aqueous [Pb(NH₃)₆]²⁺ ion, distorted pentagonal pyramidal, singlet by ωB97M-V/SMD//B3LYP-D4 with no outer waters -> lowest Wiberg bond order from Pb to ammonia 0.22, highest Wiberg bond order from Pb to ammonia 0.39
a-In–Ga–Zn–O with cation ratio In:Ga:Zn = 4:2:3, O atom (bonded to 2 In and 1 Ga at 1.82 to 2.13 Å), defect-free, quenched sample 6 by r²SCAN with semicore states (remark: such values missed their lab check; a learned potential made the glass) -> oxygen-17 quadrupolar coupling C_Q 4.61 MHz
amorphous InGaZnO4 of low density (5.24 g/cm³), O atom (bonded to 2 Ga and 1 Zn; 3.68 Å from the defect) at interstitial H (charge -1; as a hydroxyl; nearest metals Zn at 2.5 Å, In at 2.7 Å, In at 2.7 Å, Zn at 3.1 Å and In at 3.3 Å) by r²SCAN (remark: such values missed their lab check; a learned potential made the glass; it may ionize in a larger cell; metals trap two of the electrons, and in HSE06 such forms are almost never as stable as charge +1; includes a lasting rearrangement of the glass) -> oxygen-17 quadrupolar coupling C_Q 5.35 MHz, asymmetry parameter of the nuclear quadrupole interaction 0.72
the reaction SiCH3* + H* → CH4* + Si* on Ni-terminated δ-Ni2Si(100) (axes b < a < c) by harmonic transition-state theory on RPBE//rev-vdW-DF2 (remark: the surface itself rearranges) -> log10 of the reverse reaction rate per site in s⁻¹ at unit coverages and 300 °C -5.2
a-In–Ga–Zn–O with cation ratio In:Ga:Zn = 1:1:4, O atom (bonded to 1 In and 3 Zn; 3.12 Å from the defect) at an O vacancy holding one H (charge -1; as H on metal; the missing O was bonded to 1 Ga and 2 Zn; nearest metals Zn at 1.6 Å, Zn at 1.7 Å, Zn at 2.1 Å, Zn at 2.2 Å and Zn at 3.3 Å) by LAK on r²SCAN geometries (remark: such values missed their lab check; a learned potential made the glass; it may ionize in a larger cell; metals trap two of the electrons, and in HSE06 such forms are almost never as stable as charge +1; includes a lasting rearrangement of the glass) -> oxygen-17 quadrupolar coupling C_Q -2.49 MHz
elementary step Mo(C₆H₆)(CO)₃* → Mo(CO)₃* + C₆H₆* on Mo(110) at an O precoverage of 11.4 nm⁻², 1.75 nm² cell by RPBE//rev-vdW-DF2 (remark: this method puts whole depositions too far uphill; the layer rearranges into a higher form than its reference, and a lower one may exist; the layer has a lower arrangement that the search missed) -> reaction energy with each species adsorbed separately 0.21 eV
displacement of 2 H₂O from [Mg(H₂O)₆]²⁺(aq) by C₃H₂O₄²⁻(aq) to form [Mg(C₃H₂O₄)(H₂O)₄](aq), ligand, in any protonation state: malonate by r²SCAN-D4/SMD//B3LYP-D4 with no outer waters (remark: the same calculation in ωB97M-V/SMD missed its lab check; the method's mean absolute error on like measurements is 8.8 log units) -> binding constant expressed as log10 K at 25 °C 11.4
rutile GeO₂, germanium–oxygen divacancy, in its lowest form at each charge by HSE (remark: the supercell may bias an open shell's anisotropy; not checked against measurements) -> variation in defect formation energy with Fermi level at the top of the valence band, charge state -1, isotropic volume change of -1.5% 120 meV, variation in defect formation energy with Fermi level at the top of the valence band, charge state -1, isotropic volume change of +1.5% -145 meV, ΔE_form (-2% biaxial strain, (001) plane, q = -1, EF at VBM) 318 meV, ΔE_form (+2% biaxial strain, (001) plane, q = -1, EF at VBM) -446 meV, change in defect formation energy at -1% strain under uniaxial stress along [100] for charge state -1, most favorable orientation, Fermi level at the VBM 44 meV, change in defect formation energy at +1% strain under uniaxial stress along [100] for charge state -1, most favorable orientation, Fermi level at the VBM -62 meV
Cu [Fm3̄m, no. 225], substitutional Ga atom by PBEsol + defect scattering theory -> dilute-limit defect resistivity per at.% 1.15 μΩ cm per at.%
substitutional F at the O site in a-InGaZnO with In:Ga:Zn = 2:1:3, at an O site originally bonded to Zn at 1.88 Å, Zn at 1.92 Å, In at 2.04 Å, Fermi level at the conduction band minimum, against ½F2 and ½O2 by HISS (remark: a learned potential made the glass; not checked against measurements; one site in one model) -> formation energy at charge +1 -0.80 eV, formation energy at charge -1 0.17 eV
TiSi [Pnma, no. 62], V_Ti–B complex by PBEsol on rescaled r²SCAN geometries (remark: not checked against measurements) -> log10 of the vacancy-to-host-atom ratio at which half of the boron is trapped at 100 °C -19.3, log10 of the vacancy-to-host-atom ratio at which half of the boron is trapped at 400 °C -10.9, log10 of the vacancy-to-host-atom ratio at which half of the boron is trapped at 800 °C -7.0
Si₄₂C₁₀O₆₄ model of amorphous silicon oxycarbide containing 9 at.% carbon and no hydrogen, one HCl molecule, at one cell's bottleneck, in a ring of 8 Si, 2 C and 6 O atoms, centred 1.79 Å from the nearest atom of the undisturbed glass, closest contact H to O 1.58 Å by r²SCAN+rVV10 (remark: the glass is a bond-switching model; for the intact gas, which may also react with the glass) -> length of the activated jump 8.5 Å, largest net host-atom displacement for the hop across the barrier 0.3 Å, single-hop migration barrier from the shallower site (coarser settings) 3.16 eV, Em of that single hop from its lower-energy site (coarser settings) 4.50 eV
4H-SiC (P63mc) with Ga on 1.56% of the Si sites (7.6×10²⁰ cm⁻³), periodic array of neutral dopants, site beside 4 C (hexagonal), at the undoped r2SCAN lattice, site symmetry 3m, no spin-orbit coupling by TASK on r²SCAN geometries (remark: the same calculation in HSE06 missed its lab check; another form is close in energy, and other methods may prefer it) -> calculated change in Eg on adding as many holes to the undoped host in jellium 0.020 eV, hole effective mass from the plasma frequency (undoped host in jellium, same p) 1.05 m_e, unscreened ħω_p (undoped host, same hole concentration in jellium) 0.998 eV
Ru(0001)/a-SiO₂/Ru(0001) MIM stack with an additional O areal density of 1.1 nm⁻², interface 2 by HSE (remark: one small model of the interface; run without spin; this method failed its lab check on electron barriers) -> barrier for holes between the metal Fermi level and the oxide valence band edge 4.14 eV
lone gold atom on a free-standing one-layer GaSe membrane with one missing Se atom in the top face, where it lands from above by r²SCAN+rVV10 (remark: this method missed its lab check) -> atom height above the monolayer mid-plane 2.16 Å
cubic BAs, As-on-B antisite adjacent to the H interstitial, in its lowest form at each charge by r²SCAN (remark: not checked against measurements) -> relaxation volume at charge +1, Fermi level at the top of the valence band 21.0 Å³, relaxation volume for q = +1, EF at the CBM 19.9 Å³, linear strain dependence of the formation energy under in-plane biaxial tension on (001), defect charge +1, Fermi level pinned at the valence band edge -284 meV/%, dE_f/dε for uniaxial stress ∥ [110] (ε > 0 in tension, q = +1, EF = E_VBM, min. over orientations) -155 meV/%, maximum strain derivative of the defect formation energy over orientations, uniaxial tension along [110], charge state +1, Fermi level at the VBM -124 meV/%